DFT results

amorphous In-Ga oxide (In:Ga = 3:1), O atom (bonded to 4 In; 2.79 Å from the defect) at an O vacancy holding one H (charge +1; as H on metal; the missing O was bonded to 3 In and 1 Ga; nearest metals In at 2.0 Å, In at 2.4 Å, Ga at 2.5 Å, In at 2.6 Å and In at 2.8 Å)
functional: r²SCAN
remark: such values missed their lab check; a learned potential made the glass; includes a lasting rearrangement of the glass
¹⁷O quadrupole coupling C_Q (eQV_zz/h): -2.57 MHz
quadrupolar asymmetry parameter η_Q: 0.55

α-cristobalite SiO2(101) with single silanols (one OH per surface Si) at 4.9 per nm², reaction O-Sb(OEt)2* + H2S → O-Sb(OEt)(SH)* + EtOH (co-reactant's ligand exchange; following O-H* + Sb(OEt)3 → O-Sb(OEt)2* + EtOH; the grafted Sb is bonded to one O of the surface), lateral cell area of 1.63 nm²
functional: RPBE//r2SCAN+rVV10
remark: not checked against measurements
E_ads of the unreacted molecule (negative = bound): 0.02 eV
net reaction energy including product desorption, from separated reactants to separated products: -0.29 eV
reaction energy excluding product desorption (separated reactants to adsorbed products): 0.38 eV
E_des (product): -0.66 eV

zinc-blende AlP (F-43m), point defect Ag_i, μ_i = μ_i(pure element) for every species
functional: rev-vdW-DF2 with HSE06 band edges
remark: a lower state may be missing; not checked against measurements
formation energy for E_F in the middle of the band gap: 1.96 eV
ground-state defect charge for E_F − E_V = E_g/2: 1 e

NbC (Fm-3m), titanium diffusing by the vacancy mechanism, substituting for Nb, as a complex with a vacant Nb site
functional: optB86b-vdW on r2SCAN geometries
remark: the same calculation in r2SCAN missed its lab check
activation energy of diffusion at a fixed vacancy concentration: 5.15 eV

bare WC(0001), ending in W, ordered monolayer of the carboxylic acid C5H10O2 (R-COOH → RCOO* + ½ H2, R = butyl), 3.9 molecules per nm², 2 per cell
functional: rev-vdW-DF2
remark: this kind of calculation missed its lab check; such changes were mostly too negative; a carboxylate has bent over, and binds through its carbon too
Φ_coated − Φ_uncoated: -1.24 eV

single Al adatom on monolayer h-BN under 3% of biaxial tension
functional: r2SCAN+rVV10
remark: this method missed its lab check on metal adatoms
E_b of the adatom relative to the free atom (negative = bound): -0.356 eV

reaction dmap* → CH3N(CH3)CH2C(CH3)O* + H* on Ni-terminated δ-Ni2Si(100) (axes b < a < c) precovered with 15.3 Si per nm², 1.05 nm² cell, dmap: 1-dimethylamino-2-propoxide
functional: rev-vdW-DF2
remark: this method missed its lab check on clean surfaces' barriers; the surface itself rearranges; a structure isn't fully relaxed
activation energy of the reverse reaction from the separately adsorbed products: 1.90 eV

wurtzite Al0.67Sc0.33N with Ca on 8.33% of the cation sites and Ti on 8.33% of the cation sites, stress-free, one quasi-random Al24Sc16Ti4Ca4N48 cell
functional: r²SCAN
remark: the same calculation in r2SCAN+rVV10 missed its lab check; functionals disagree widely
electromechanical coupling coefficient k_t²: 25.7 %

a-InGaZnO (In:Ga:Zn = 3:1:1), O atom (of a hydroxyl; neighbours In at 2.27 Å (which has 5 O), In at 2.28 Å (5 O), In at 2.29 Å (6 O); H at 0.967 Å; 0.97 Å from the defect) at interstitial H (charge +1; as a hydroxyl; nearest metals In at 2.5 Å, Ga at 2.6 Å, In at 2.7 Å, In at 2.7 Å and In at 2.7 Å)
functional: r²SCAN
remark: such values missed their lab check; a learned potential made the glass
¹⁷O quadrupole coupling C_Q (eQV_zz/h): -6.31 MHz
quadrupolar asymmetry parameter η_Q: 0.46

hydroxylated (111) face of MgO carrying 13.1 bridge-bonded OH groups per square nanometer, onto which 4.4 HCl per square nanometer have been adsorbed, A = 0.92 nm² per surface cell
functional: r2SCAN+rVV10
remark: a rebuilt layer, which a real surface needn't reach
avg. Bader partial charge prior to modification, surface Mg binding 1 added Cl: 1.75 e
mean QTAIM (Bader) atomic charge of surface Mg in the modified surface, 1 added Cl attached: 1.74 e
d_bb(Mg–O), mean over intact back bonds, before modification, surface Mg bonded to 1 added Cl: 2.067 Å
average length of the unbroken Mg–O back bonds after surface modification, for surface Mg atoms with 1 added Cl attached: 2.052 Å

zinc-blende SiGe (F-43m), P on Ge's site next to P on Si's site, an ordered alloy, charge +1, spin 1/2, about C3v symmetry
functional: DD-PBE0 on HSE06 geometries
total germanium spin population: 0.22 electrons
total phosphorus spin population: 0.55 electrons
total silicon spin population: 0.24 electrons

Ta(HCl)NCl3(ads) → TaNCl3(ads) + HCl(ads) on ε-TaN(10-11) (N termination)
functional: r2SCAN+rVV10//rev-vdW-DF2
remark: the same calculation in rev-vdW-DF2 missed its lab check; a reactant or product has no intact minimum
activation barrier relative to the adsorbed reactant: 0.16 eV

Al7BN8 (Cm), Ni on B's site, an ordered alloy
functional: r²SCAN
local magnetic moment on the Ni atom in charge state -1, within its PAW sphere: 1.57 Bohr magnetons
local magnetic moment on the Ni atom in charge state -2, within its PAW sphere: 0.93 Bohr magnetons

monoclinic ZrO2 (P21/c), Si_Zr–Ge_Zr, charge -1, spin 1/2, about C1 symmetry, nucleus: O with 1 Ge at 1.85 Å and 2 Zr at 2.07 to 2.17 Å, 1.85 Å from the atom with the most spin
functional: PBEsol on HSE06 geometries
remark: this charge is never the stable one
¹⁷O A_iso: -45.9 MHz
A_dip(¹⁷O) (A∥ = A_iso + 2A_dip): -13.8 MHz
nuclear quadrupole coupling constant of ¹⁷O: -3.51 MHz
spin density integrated over the atom's Voronoi cell: 0.086 electrons

ordered Mg0.125Zn0.875Se (F-43m), point defect Sc_Mg, chemically ordered alloy
functional: r²SCAN
QTAIM charge of the Sc atom with the defect in the +1 charge state: 1.79 e

MgF2 surface with (110) orientation, reaction Mg* + F* + CH3SH(g) → Mg(SCH3)* + HF(g) at a top Mg atom (originally bonded to 5 F), A = 1.58 nm² per surface cell
functional: HSE06-D3(BJ)//r2SCAN+rVV10
remark: not checked against measurements
ΔE_rxn for the ligand-uptake step: 1.11 eV

amorphous InGaZnO4 with a low mass density of 4.75 g cm⁻³, metal atom (of those within 4 Å) whose 1s level changes most at interstitial H (charge +1)
functional: LAK on r2SCAN geometries
remark: such values missed their lab check; a learned potential made the glass; some sites aren't minima in HSE06; some sites include a lasting rearrangement of the glass
⁶⁷Zn nuclear quadrupole coupling constant C_Q (mean absolute value, 12 sites with Zn in that position): 36.8 MHz
12-site minimum of the magnitude of C_Q = eQV_zz/h for Zn-67 where the atom in question is Zn: 9.4 MHz
⁶⁷Zn C_Q magnitude (max of 12 Zn sites): 56.5 MHz
variability (1 SD) in the magnitude of the ⁶⁷Zn QCC (C_Q) across 12 Zn-occupied sites: 16.9 MHz
magnitude of the ⁶⁷Zn quadrupole coupling constant C_Q (e²qQ/h), mean of 5 sites bonded to 3 O: 50.8 MHz

aqueous conversion of [NbO(C2H3O2)(OH)2(H2O)2] (distorted octahedral, singlet, ligand bound by 1 carboxyl O) to [NbO(C2H3O2)(OH)2(H2O)] (octahedral, singlet, ligand bound by 2 carboxyl O), balanced by liquid water; ligand, in any protonation state: acetate
functional: ωB97M-V/SMD//B3LYP-D4 with no outer waters
remark: not checked against measurements
standard Gibbs free energy change at 25 °C: -8.2 kJ/mol

4H-SiC (P63mc), V_Si–S_C, lowest-energy configuration for each charge state
functional: r²SCAN
remark: the spin is unsure; its two charges lie on unlike sites or axes; not checked against measurements
(0/+) donor level above the valence band: 0.92 eV
pressure coefficient of the (+1/0) charge transition level with respect to the valence band edge: -4 meV/GPa
shift per unit pressure of the (+1/0) trap depth measured from the conduction band edge, E_C − E_T: 6 meV/GPa

monoclinic Ga2O3, Li_Ga–Ca_Ga, charge 0, spin 1/2, on the Ga site with 4 O at a mean 1.84 Å and the Ga site with 6 O at a mean 2.00 Å, about C1 symmetry, nucleus: Ga with 5 O at 1.87 to 2.04 Å, 3.95 Å from the atom with the most spin
functional: DD-PBE0 on HSE06 geometries
remark: the isotropic part lacks core polarization
isotropic hyperfine parameter a(⁶⁹Ga): -6.05 MHz
dipolar hyperfine coupling T(⁶⁹Ga) (A∥ = A_iso + 2T): 0.48 MHz

bare Ag(111), Mo atom (in ClMoO2; bonded to 2 O and Cl, and to Ag of the surface) of the adsorbed product of the step MoO2Cl2 → MoO2Cl* + Cl*, coverage 0.87 per nm²
functional: RPBE ΔSCF on r2SCAN+rVV10 geometries
remark: not checked against measurements; the product may have lower forms; less sure for a transition metal in a compound
work-function-corrected Mo 3d5/2 BE shift (adsorbate-free surface Φ added) relative to Mo coordinated by 2 O and 2 Cl in gas-phase MoO2Cl2: -5.39 eV

Si2H6(ads) → SiH3SiH2(ads) + H(ads) over Cl-precovered (7.2 per nm²) Ru/Si-terminated RuSi(110) of the CsCl type, lateral cell area: 0.97 nm²
functional: r2SCAN+rVV10//rev-vdW-DF2
remark: not checked against measurements; the surface itself rearranges; the layer rearranges into a higher form than its reference, and a lower one may exist; an adsorbate has partly split
reaction energy with each species adsorbed separately: 0.35 eV

Ti2N (P42/mnm), vanadium atom occupying a titanium lattice site
functional: optB86b-vdW on r2SCAN geometries
remark: not checked against measurements
solution energy of V relative to bulk V and bulk Ti: 0.65 eV

the reaction BH3* → BH2* + H* on Mo(321) precovered with 7.2 Cl per nm², 1.11 nm² cell
functional: optB88-vdW//rev-vdW-DF2
remark: the same calculation in rev-vdW-DF2 missed its lab check on clean surfaces' barriers; the layer rearranges into a higher form than its reference, and a lower one may exist; any barrier to entering the layer is left out; the top lies below the separated reactants or products
E_TS relative to the gas-phase reactant: -2.05 eV

gas-phase protolysis Co(EtCp)2 + HI → Co(EtCp)I + EtCpH, EtCpH: 1-ethylcyclopentadiene
functional: PBE0-D3(BJ)//ωB97X-D3(BJ)
remark: the same calculation in ωB97M-V missed its lab check on activation energies
H(TS) − H(separated reactants) at 298 K, doublet path, step 2 of 2: 31.1 kJ/mol

amorphous In-Zn oxide (In:Zn = 1:2), Zn atom (bonded to 4 O; 2.38 Å from the defect) at interstitial H (charge -1; as a hydroxyl; nearest metals Zn at 2.4 Å, Zn at 2.4 Å, In at 2.6 Å, In at 2.7 Å and Zn at 2.7 Å)
functional: r²SCAN
remark: not checked against measurements; a learned potential made the glass; it may ionize in a larger cell; metals trap two of the electrons, and in HSE06 such forms are almost never as stable as charge +1; includes a lasting rearrangement of the glass; without the cell's charged background, about 0.2 eV higher per unit of positive charge; with the core hole its sign may differ
initial-state contribution to the Zn 1s binding energy shift from the average over Zn atoms in the defect-free film: 0.47 eV
Zn 1s BE shift (initial state only, same atom, defective minus pristine): 0.45 eV

single Ru adatom on one pseudomorphic layer of Cu grown on Co(0001)
functional: r2SCAN+rVV10
remark: not checked against measurements; the added element's arrangement is assumed
lowest-barrier direction's hop activation energy: 0.028 eV

β-Si3N4(0001) with 6.0 NH2 and 6.0 NH per nm², band of the Si-N stretch of NH2 bonded to Si (mixed with the antisymmetric Si-N stretch of NH bonded to two Si; 3 modes per cell) at the reacting site after the step N-H* + N-Hf(NH2)3* → (N)2Hf(NH2)2* + NH3 (earlier: HfCl4 binds at N-H and loses Cl as HCl, then NH3 replaces the grafted group's Cl with NH2, releasing HCl (three times)), 1.5 nm² cell
functional: r2SCAN+rVV10
remark: such values missed their lab check in r2SCAN+rVV10; the product may have lower forms; less sure, as it couples to atoms that were held
harmonic vibrational frequency (intensity-weighted average): 856 1/cm
ν̃_harm with H replaced by ²H: 744 1/cm

bare TiN(100), Zn atom (bonded to 2 C, and to N of the surface) of intact adsorbed ZnMe2, coverage 0.86 per nm²
functional: r2SCAN ΔSCF on r2SCAN+rVV10 geometries
remark: not checked against measurements
core-level Zn 2p3/2 binding-energy shift (relative to Zn bonded to 2 C in gaseous ZnMe2, after adding the adsorbate-free surface's work function): -3.91 eV
initial-state part of the Zn 2p3/2 shift (relative to Zn bonded to 2 C in gaseous ZnMe2, after adding the adsorbate-free surface's work function): -0.77 eV
final-state (screening) part of the Zn 2p3/2 shift (relative to Zn bonded to 2 C in gaseous ZnMe2, after adding the adsorbate-free surface's work function): -3.14 eV

crystalline InGaZnO4 (R3m) containing 7.7×10²⁰ cm⁻³ of substitutional W on 6.25% of the Ga positions, Ga and Zn in separate layers, periodic neutral dopants, undoped r2SCAN lattice, site symmetry 3m, no SOC
functional: LAK on r2SCAN geometries
remark: the same calculation in HSE06 missed its lab check; another form is close in energy, and other methods may prefer it
Burstein–Moss shift ΔE_BM (undoped host, rigid bands, same electron concentration): 0.979 eV
electron optical mass (pristine host, rigid-band model, same carrier concentration): 0.394 m_0
bare plasma energy for the same number of electrons in the rigid bands of the undoped host: 1.64 eV

O-deficient, Nd-doped monoclinic HfO2 (P21/c), 6.25% of cation sites holding Nd and 1.56% of O sites empty for charge neutrality, lattice-matched to the polar phase's (001) plane under 0% biaxial strain, own minimum-energy orientation, cation disorder from a single Hf30Nd2O63 SQS
functional: r2SCAN+rVV10
density ρ: 10.004 g/cm^3
ω_eff of the polar phonons: 336 1/cm

amorphous In-Ga-Zn oxide (In:Ga:Zn = 2:1:3), O atom (bonded to 1 In, 1 Ga and 1 Zn; 3.71 Å from the defect) at an O vacancy (charge 0; the missing O was bonded to 1 Ga and 2 Zn; nearest metals Ga at 1.4 Å, Zn at 1.5 Å, Zn at 2.1 Å, Zn at 3.1 Å and In at 3.5 Å)
functional: LAK on r2SCAN geometries
remark: such values missed their lab check; a learned potential made the glass
¹⁷O quadrupole coupling C_Q (eQV_zz/h): 3.37 MHz